Calculated properties

monoclinic CdMnTe2 (Cm) by r²SCAN (remark: doubtful: it includes the strain energy of another functional's geometry) → heat of formation -0.56 eV/atom